{"formula": "a-InGaZnO₄ model prepared by cooling at 270 K/ps", "case": "In atom (bonded to 6 O; 3.53 Å from the defect) at an O vacancy holding two H (charge 0; as two H on metals; the missing O was bonded to 2 In, 1 Ga and 1 Zn; nearest metals Ga at 1.8 Å, In at 2.2 Å, In at 2.3 Å, Zn at 2.3 Å and In at 3.6 Å)", "xc": "DFT (r2SCAN)", "remark": "such values missed their lab check, which had only other elements; a learned potential made the glass", "quadrupole coupling C_Q of ¹¹⁵In [MHz]": -222, "field-gradient asymmetry η": 0.60}
{"formula": "amorphous phase of In-Ga-Zn-O with 2:2:1 cation stoichiometry", "case": "In atom (bonded to 5 O at 2.08 to 2.28 Å), defect-free, quenched sample 2", "xc": "HSE06 on r2SCAN geometries", "remark": "such values missed their lab check, which had only other elements; a learned potential made the glass", "quadrupole coupling C_Q of ¹¹⁵In [MHz]": -197}
{"formula": "amorphous form of In₂O₃", "case": "In atom (bonded to 6 O; 3.84 Å from the defect) at an O vacancy holding one H (charge +1; as H on metal; the missing O was bonded to 3 In; nearest metals In at 1.9 Å, In at 2.3 Å, In at 2.4 Å, In at 3.4 Å and In at 4.0 Å)", "xc": "HSE06 on r2SCAN geometries", "remark": "such values missed their lab check, which had only other elements; a learned potential made the glass", "quadrupole coupling C_Q of ¹¹⁵In [MHz]": -205}
{"formula": "In-Ga-O in the amorphous phase (In:Ga at. ratio 1:1)", "case": "In atom (bonded to 6 O; 3.86 Å from the defect) at an O vacancy (charge 0; the missing O was bonded to 1 In and 2 Ga; nearest metals Ga at 1.4 Å, Ga at 1.6 Å, In at 2.6 Å, In at 3.8 Å and In at 3.9 Å)", "xc": "DFT (r2SCAN)", "remark": "such values missed their lab check, which had only other elements; a learned potential made the glass", "quadrupole coupling C_Q of ¹¹⁵In [MHz]": -179, "field-gradient asymmetry η": 0.80}
{"formula": "amorphous phase of In-Ga-Zn-O with 2:1:1 cation stoichiometry", "case": "In atom (bonded to 6 O at 2.08 to 2.56 Å), defect-free, quenched sample 4", "xc": "r2SCAN with semicore states", "remark": "such values missed their lab check, which had only other elements; a learned potential made the glass", "quadrupole coupling C_Q of ¹¹⁵In [MHz]": -213}
{"formula": "amorphous phase of In-Ga-Zn-O with 4:1:1 cation stoichiometry", "case": "In atom (bonded to 6 O at 2.05 to 2.39 Å), defect-free, quenched sample 4", "xc": "DFT (r2SCAN)", "remark": "such values missed their lab check, which had only other elements; a learned potential made the glass", "quadrupole coupling C_Q of ¹¹⁵In [MHz]": -227, "field-gradient asymmetry η": 0.15}
{"formula": "amorphous phase of In-Ga-Zn-O with 10:1:1 cation stoichiometry", "case": "In atom (bonded to 6 O at 2.17 to 2.45 Å), defect-free, quenched sample 4", "xc": "HSE06 on r2SCAN geometries", "remark": "such values missed their lab check, which had only other elements; a learned potential made the glass", "quadrupole coupling C_Q of ¹¹⁵In [MHz]": -149}
{"formula": "amorphous In-Ga-Zn oxide (In:Ga:Zn = 3:1:1)", "case": "In atom (bonded to 5 O; to 6 O without the defect; 2.56 Å from the defect) at an O vacancy (charge 0; the missing O was bonded to 4 In; nearest metals In at 1.9 Å, In at 2.0 Å, In at 2.6 Å, In at 2.6 Å and In at 3.6 Å)", "xc": "HSE06 on r2SCAN geometries", "remark": "such values missed their lab check, which had only other elements; a learned potential made the glass", "quadrupole coupling C_Q of ¹¹⁵In [MHz]": 240}
{"formula": "amorphous phase of In-Ga-Zn-O with 4:2:3 cation stoichiometry", "case": "In atom (bonded to 5 O at 2.07 to 2.20 Å), defect-free, quenched sample 6", "xc": "r2SCAN with semicore states", "remark": "such values missed their lab check, which had only other elements; a learned potential made the glass", "quadrupole coupling C_Q of ¹¹⁵In [MHz]": 273}